indium zinc oxide (amorphous, 2 In per 1 Zn), O atom (bonded to 4 In; 3.89 Å from the defect) at an O vacancy holding two H (charge +2; as one H on metal and a hydroxyl; the missing O was bonded to 2 In and 2 Zn; nearest metals Zn at 2.2 Å, In at 2.2 Å, Zn at 2.3 Å, In at 2.6 Å and In at 2.9 Å); r2SCAN (remark: not checked against measurements; a learned potential made the glass; includes a lasting rearrangement of the glass; without the cell's charged background, about 0.2 eV higher per unit of positive charge; with the core hole its sign may differ); initial-state ΔBE(O 1s) vs. the O mean in the defect-free film: 0.54 eV; O 1s BE shift (initial state only, same atom, defective minus pristine): 0.06 eV
amorphous Ga2O3, O atom (bonded to 2 Ga; to 3 Ga without the defect; 1.61 Å from the defect) at interstitial H (charge -1; as a hydroxyl; nearest metals Ga at 2.4 Å, Ga at 2.5 Å, Ga at 2.7 Å, Ga at 3.3 Å and Ga at 3.3 Å); r2SCAN (remark: not checked against measurements; a learned potential made the glass; metals trap two of the electrons; includes a lasting rearrangement of the glass; without the cell's charged background, about 0.2 eV higher per unit of positive charge; with the core hole its sign may differ); initial-state ΔBE(O 1s) vs. the O mean in the defect-free film: -1.07 eV; O 1s BE shift (initial state only, same atom, defective minus pristine): -1.08 eV
non-crystalline In–Ga–Zn oxide with [In]:[Ga]:[Zn] = 2:1:2, O atom (bonded to 3 In and 1 Zn; 2.77 Å from the defect) at an O vacancy (charge +2; the missing O was bonded to 2 In and 1 Zn; nearest metals In at 2.2 Å, In at 2.3 Å, Zn at 2.5 Å, Zn at 2.9 Å and Ga at 3.5 Å); r2SCAN (remark: not checked against measurements; a learned potential made the glass; without the cell's charged background, about 0.2 eV higher per unit of positive charge; with the core hole its sign may differ); initial-state ΔBE(O 1s) vs. the O mean in the defect-free film: 0.72 eV; O 1s BE shift (initial state only, same atom, defective minus pristine): 0.57 eV
non-crystalline In–Ga–Zn oxide with [In]:[Ga]:[Zn] = 3:2:1, O atom (bonded to 4 In; 3.26 Å from the defect) at an O vacancy with one H 2.4 Å away (charge -1; as H on metal; the missing O was bonded to 1 In, 1 Ga and 2 Zn; the metals nearest to the vacant site are In at 1.7 Å, In at 1.9 Å, Ga at 2.5 Å, In at 2.5 Å and In at 3.4 Å); r2SCAN (remark: not checked against measurements; a learned potential made the glass; it may ionize in a larger cell; metals trap two of the electrons, and in HSE06 such forms are almost never as stable as charge +1; without the cell's charged background, about 0.2 eV higher per unit of positive charge; with the core hole its sign may differ); initial-state ΔBE(O 1s) vs. the O mean in the defect-free film: -0.14 eV; O 1s BE shift (initial state only, same atom, defective minus pristine): -0.23 eV
amorphous In-Ga-Zn oxide (In:Ga:Zn = 4:1:1), O atom (bonded to 4 In; 2.75 Å from the defect) at an O vacancy holding two H (charge 0; as two H on metals; the missing O was bonded to 3 In and 1 Zn; nearest metals In at 2.2 Å, Zn at 2.2 Å, In at 2.3 Å, In at 2.5 Å and Ga at 3.2 Å); r2SCAN (remark: not checked against measurements; a learned potential made the glass; with the core hole its sign may differ); initial-state ΔBE(O 1s) vs. the O mean in the defect-free film: -0.07 eV; O 1s BE shift (initial state only, same atom, defective minus pristine): 0.10 eV
indium gallium oxide (amorphous, 2 In per 1 Ga), O atom (bonded to 4 In; 3.97 Å from the defect) at interstitial H (charge +1; as a hydroxyl; nearest metals Ga at 2.5 Å, In at 2.7 Å, In at 2.8 Å, Ga at 3.1 Å and In at 3.1 Å); r2SCAN (remark: not checked against measurements; a learned potential made the glass; includes a lasting rearrangement of the glass; without the cell's charged background, about 0.2 eV higher per unit of positive charge; with the core hole its sign may differ); initial-state ΔBE(O 1s) vs. the O mean in the defect-free film: -0.42 eV; O 1s BE shift (initial state only, same atom, defective minus pristine): 0.15 eV
gallium zinc oxide (amorphous, 2 Ga per 1 Zn), O atom (bonded to 1 Ga and 2 Zn; 3.83 Å from the defect) at an O vacancy with one H 3.4 Å away (charge +1; as H on metal; the missing O was bonded to 2 Ga and 1 Zn; the metals nearest to the vacant site are Ga at 1.7 Å, Ga at 2.0 Å, Zn at 2.1 Å, Ga at 3.3 Å and Zn at 3.4 Å); r2SCAN (remark: not checked against measurements; a learned potential made the glass; without the cell's charged background, about 0.2 eV higher per unit of positive charge; with the core hole its sign may differ); initial-state ΔBE(O 1s) vs. the O mean in the defect-free film: -0.10 eV; O 1s BE shift (initial state only, same atom, defective minus pristine): 0.42 eV
indium gallium oxide (amorphous, 3 In per 1 Ga), O atom (bonded to 3 In and 1 Ga; 3.54 Å from the defect) at interstitial H (charge +1; as a hydroxyl; nearest metals In at 2.4 Å, In at 2.6 Å, In at 2.6 Å, In at 2.8 Å and In at 2.9 Å); r2SCAN (remark: not checked against measurements; a learned potential made the glass; without the cell's charged background, about 0.2 eV higher per unit of positive charge; with the core hole its sign may differ); initial-state ΔBE(O 1s) vs. the O mean in the defect-free film: 0.93 eV; O 1s BE shift (initial state only, same atom, defective minus pristine): 0.33 eV